Simulation summary

r2SCAN gives AgAsOF4 (P21/c) a mean Bader effective charge QB of Ag of 0.86 e, a mean Bader effective charge QB of As of 3.11 e, a mean Bader effective charge QB of O of -1.16 e and a mean Bader effective charge QB of F of -0.70 e.
r2SCAN predicts that BaPd3In (Imma) has an imaginary dielectric function ε2 (interband only) at 3 eV of 9.4 and an imaginary dielectric function ε2 (interband only) at 5 eV of 3.8.
r2SCAN predicts that ScZr2Al6 (P6/mmm, no. 191) has a mean imaginary part of the interband dielectric function from 800 to 2500 nm of 23.
r2SCAN gives Y4Ga2C (I4/mmm) a mean Bader effective charge QB of Y of 1.59 e, a mean Bader effective charge QB of Ga of -2.03 e and a mean Bader effective charge QB of C of -2.28 e.
r2SCAN predicts that Sc5Si2Sb2 (Cmce) has an occupation n_3d per Sc atom of 1.9, an occupied Sc 3d band center relative to the Fermi level of -2.12 eV, an occupation n_3p per Si atom of 3.3, an occupied Si 3p band center relative to the Fermi level of -2.79 eV, an occupation n_5s per Sb atom of 1.6 and an occupied Sb 5s band center relative to the Fermi level of -9.87 eV.
r2SCAN predicts that RuPdPt14 (P4/mmm, no. 123) has an average Bader volume of Ru of 13.1 Å^3, an average Bader volume of Pd of 13.4 Å^3 and an average Bader volume of Pt of 15.5 Å^3.
r2SCAN gives CaPtGa2Al (Imm2, no. 44) a calcium 3d density of states at the Fermi energy per eV per calcium atom of 0.30, a platinum 5d density of states at the Fermi energy per eV per platinum atom of 0.23, a gallium 4s density of states at the Fermi energy per eV per gallium atom of 0.040, a gallium 4p density of states at the Fermi energy per eV per gallium atom of 0.35 and an aluminum 3p density of states at the Fermi energy per eV per aluminum atom of 0.28.
r2SCAN+rVV10 gives Cs2ZrP2 (Ibam) a Zr quadrupolar coupling constant CQ (absolute value) of 50.0 MHz, a highest ν_NQR(Zr) of 15.0 MHz, an electric field gradient Vzz at P of 4.16 ×10²¹ V/m² and a P quadrupolar asymmetry parameter ηQ of 0.30.
r2SCAN predicts that Mg4Pd15Cu (P4/mmm, no. 123) has an optical reflectivity R at 450 nm of 61 %, an optical reflectivity R at 550 nm of 60 %, an optical reflectivity R at 633 nm of 62 % and an optical reflectivity R at 650 nm of 63 %.
r2SCAN gives CaPdZn (Pnma, no. 62) a density of electronic states at εF of 0.35 per eV per atom.
r2SCAN+rVV10 predicts that NiAlTe (R3m) has an elastic stiffness constant C11 of 163 GPa, an elastic stiffness constant C12 of 52.3 GPa, an elastic stiffness constant C13 of 11.3 GPa, an elastic stiffness constant C33 of 50.2 GPa, an elastic stiffness constant C44 of 11.7 GPa and an elastic stiffness constant C14 of 2.4 GPa.
r2SCAN+U gives Fe3Cr2V(PO4)6 (P1, no. 1) an occupation n_3p per P atom of 1.0, a P 3p-band center vs. VBM (occupied states) of -6.85 eV, an occupation n_2p per O atom of 5.1 and an O 2p-band center vs. VBM (occupied states) of -4.63 eV.
r2SCAN+U gives CuWO4 (P-1, no. 2) a first-neighbor distance r(W–O) of 1.74 angstrom and a first-neighbor distance r(Cu–O) of 1.92 angstrom.
r2SCAN+rVV10 gives C10H13N3O (P-1, no. 2) a mean Bader effective charge QB of C of 0.40 e, a mean Bader effective charge QB of H of 0.08 e, a mean Bader effective charge QB of O of -1.15 e and a mean Bader effective charge QB of N of -1.31 e.
r2SCAN+rVV10 predicts that BaPrCuTe3 (Cmcm, no. 63) (remark: 4f levels left out) has an E above hull of 0.0 meV/atom, a ρ_calc of 6.17 g/cm3 and a formation enthalpy with spin-orbit coupling of -1.465 eV/atom.
r2SCAN predicts that Zr2MoGa (P4/mmm, no. 123) has a mean imaginary part of the interband dielectric function from 800 to 2500 nm of 30.
r2SCAN predicts that Sc2Rh3In (P-3m1) (remark: metallic, and in good metals electrons carry most of the heat) has a κel at 300 K from the Wiedemann–Franz relation of 42 W/m-K, a Pugh's ductility index (B/G) of 2.18, a longitudinal sound velocity of 5.45 km/s, a shear-wave speed cs of 2.91 km/s, a Debye velocity of 3.25 km/s, a Debye temperature of 380 K and a minimum lattice thermal conductivity of 0.97 W/m-K.
r2SCAN predicts that TiMo2 (Fmmm, no. 69) has a titanium 3d density of states at the Fermi energy per eV per titanium atom of 1.28 and a molybdenum 4d density of states at the Fermi energy per eV per molybdenum atom of 0.59.
r2SCAN gives Heusler compound Ru2CrSi a bulk modulus of 273 GPa.
r2SCAN gives Zr2Au3 (P4/nmm, no. 129) a shear modulus of 54.7 GPa, a tensile modulus of 147 GPa, a Poisson's ratio of 0.34, a ρ_calc of 13.4 g/cm3, a bulk modulus (K) of 151 GPa and a universal anisotropy index A^U of 1.4.
r2SCAN+rVV10 predicts that RbSrBiBr6 (P-31c, no. 163) has a theoretical band-gap energy of 4.2 eV.
r2SCAN predicts that CsCrO3Cl (Pnma, no. 62) has an Eg (r2SCAN, no SOC) of 3.12 eV.
r2SCAN+rVV10 shifted to the HSE06 gap predicts that C12H12BiCl3N2 (P-1, no. 2) has a refractive index at 589 nm at 37° to the c axis of 1.75, a principal refractive index at 589 nm (38° from b) of 1.93 and a RI at 589 nm (vibration direction 57° from a) of 1.96.
r2SCAN+rVV10 gives C15H10F2O (P-1, no. 2) an electron density-of-states effective mass of 3.4 m_e, an effective density of states at the conduction band edge at 300 K of 1.5e+20 cm^-3, a gap to the next-higher conduction band of 0.35 eV, a mh of 4.3 m_e, a m*_DOS,h of 5.7 m_e and an effective DOS Nv (T = 300 K) of 3.4e+20 cm^-3.